Computed values

compound & system & functional & remark & result \\
\hline
gas-phase dissociation TaMeCl3 → TaCl3 + CH3 & - & r²SCAN-D4//ωB97X-D3(BJ) & not checked against measurements; a ground state's spin is unsure & bond dissociation energy D_0 2.72 eV \\
non-crystalline InGaZnO4 & O atom (bonded to 1 In, 1 Ga and 1 Zn; 2.81 Å from the defect) at interstitial H (charge -1; as H on metal; nearest metals In at 1.9 Å, In at 2.0 Å, Ga at 3.2 Å, Ga at 3.3 Å and Ga at 3.4 Å) & r2SCAN & not checked against measurements; a learned potential made the glass; usually not the lowest form at this charge; includes a lasting rearrangement of the glass; without the cell's charged background, about 0.2 eV higher per unit of positive charge; with the core hole its sign may differ & O 1s XPS binding energy shift (initial-state approximation) referenced to the mean of all O sites in the defect-free film -0.01 eV; O 1s binding energy shift in the initial-state approximation, relative to the same atom without the defect -0.01 eV \\
amorphous In-Ga-Zn oxide (In:Ga:Zn = 2:1:2) & O atom (bonded to 1 In and 2 Ga; 3.03 Å from the defect) at interstitial H (charge -1; as H on metal; nearest metals Ga at 1.6 Å, Ga at 2.1 Å, Zn at 2.9 Å, Ga at 3.2 Å and Ga at 3.2 Å) & HSE06 on r²SCAN geometries & such values missed their lab check; a learned potential made the glass; usually not the lowest form at this charge; the sign means little, as η is near 1 & ¹⁷O NMR quadrupolar coupling parameter C_Q 5.08 MHz \\
(20-23) symmetric tilt grain boundary about the [1-210] axis in hcp Re & - & r2SCAN & this method missed its lab check & GBE 1.491 J m-2; interfacial excess volume per unit area 0.18 angstrom \\